DD-PBE0 gives N_O in a-InGaZnO$_4$ (cooling rate 270 K/ps) (O site with bonds of 1.87 Å to Ga, 2.03 and 2.05 Å to Zn and 2.26 Å to In before substitution) (remark: a learned potential made the glass; not checked against measurements, and a related check on crystals missed; a single hole may be bound too weakly; one site in one model) a donor ionization energy (+1/0) of 1.02 eV, an E$_{CBM}$ - E(0/-1) of 2.06 eV, an E(+1/0) - E$_{VBM}$ of 2.48 eV and an acceptor ionization energy (0/-1) of 1.44 eV.
HSE06 (relaxed in HSE06) gives N on O's site in amorphous In-Ga-Zn oxide (In:Ga:Zn = 1:4:1) (at an O site originally bonded to Ga at 1.85 Å, Ga at 1.91 Å, Ga at 2.01 Å) (remark: a learned potential made the glass; not checked against measurements, and a related check on crystals missed; one site in one model) a donor ionization energy (+1/0) of 0.38 eV, an E$_{CBM}$ - E(0/-1) of 0.95 eV, an E(+1/-1) - E$_{VBM}$ of 2.13 eV, an E(+1/0) - E$_{VBM}$ of 2.42 eV and an acceptor ionization energy (0/-1) of 1.85 eV.
HSE06 gives substitutional N at the O site in amorphous In$_2$O$_3$ (O site originally coordinated by four In atoms at 2.06, 2.08, 2.19 and 2.24 Å) (remark: a learned potential made the glass; not checked against measurements, and a related check on crystals missed; the RPA puts such levels lower in energy; one site in one model) an E$_{CBM}$ - E(+1/-1) of 0.52 eV.
DD-PBE0 predicts that the F dopant at the O site of amorphous Ga-Zn-O with cation ratio Ga:Zn = 1:2 (O site, first coordination shell in the undefected structure: 2 Ga (1.86, 1.87 Å) + 1 Zn (2.00 Å)) (remark: a learned potential made the glass; not checked against measurements; one site in one model; includes a lasting rearrangement of the glass) has an E$_{CBM}$ - E(+1/-1) of 0.10 eV.
HSE06 (relaxed in HSE06) gives interstitial O in amorphous In-Zn-O with an In/Zn atomic ratio of 1/5 (at a site where it rests at charge 0 as a peroxide ion, with O bonded to Zn at 1.99 Å, In at 2.21 Å, and O bonded to Zn at 2.03 Å, In at 2.20 Å, In at 2.47 Å) (remark: a learned potential made the glass; not checked against measurements, and a related check on crystals missed; the RPA puts such levels lower in energy; one site in one model) an E$_{CBM}$ - E(0/-2) of 0.73 eV.
DD-PBE0 predicts that O vacancy in amorphous In–Ga–Zn–O with a cation ratio In:Ga:Zn of 4:2:3 (sample-averaged value) (remark: a learned potential made the glass; not checked against measurements) has an E$_{CBM}$ − ε(+2/0), each charge state in its own ground-state site of 0.08 eV.
HSE06 gives the F dopant at the O site of amorphous Ga-Zn-O with cation ratio Ga:Zn = 5:1 (O site, first coordination shell in the undefected structure: 3 Ga at 1.84, 1.92, 1.96 Å) (remark: a learned potential made the glass; not checked against measurements; one site in one model) an E$_{CBM}$ - E(+1/-1) of -0.44 eV.
r2SCAN gives the self-trapped-hole peroxide state (q = +2) in a-In-Ga-Zn-O with In:Ga:Zn = 2:1:2 (on atoms within a few Å of an O site at the top of the valence band, originally bonded to Zn at 1.91 Å, Zn at 1.95 Å, In at 2.04 Å, Zn at 2.22 Å) (remark: a learned potential made the glass; not checked against measurements, and a related check on crystals missed; one site in one model; the holes would rather be in the valence band) an E$_{CBM}$ - E(+2/0) of 1.52 eV and an E(+2/0) - E$_{VBM}$ of -0.25 eV.
HSE06 (relaxed in HSE06) gives F occupying the oxygen site in amorphous 2:1:1 In-Ga-Zn oxide (O site with d(O–Ga) = 1.79 Å, d(O–Zn) = 1.93 Å, d(O–In) = 2.08 Å in the defect-free cell) (remark: a learned potential made the glass; not checked against measurements; one site in one model) an E$_{CBM}$ - E(+1/-1) of -1.26 eV.
HSE06 gives the self-trapped-hole peroxide state (q = +2) in a-In-Ga-Zn-O with In:Ga:Zn = 3:2:1 (in a few-Å radius around an O site at the VB edge, original nearest neighbors Zn 1.89 Å, Zn 1.95 Å, In 2.00 Å) (remark: a learned potential made the glass; not checked against measurements, and a related check on crystals missed; one site in one model) an E$_{CBM}$ - E(+2/0) of 1.66 eV and an E(+2/0) - E$_{VBM}$ of 0.88 eV.
HSE06 (relaxed in HSE06) predicts that F occupying the oxygen site in amorphous 3:1:1 In-Ga-Zn oxide (oxygen position formerly bound to one gallium (1.83 Å) and two indium atoms (2.07, 2.20 Å)) (remark: a learned potential made the glass; not checked against measurements; one site in one model; includes a lasting rearrangement of the glass) has an E$_{CBM}$ - E(+1/-1) of -1.23 eV.
DD-PBE0 gives interstitial hydrogen in amorphous indium gallium zinc oxide (In:Ga:Zn = 5:1:6) (sample-averaged value) (remark: a learned potential made the glass; not checked against measurements) an E$_{CBM}$ − ε(+1/-1) for the lowest-energy site at each q (hydride only at q = -1) of -0.67 eV.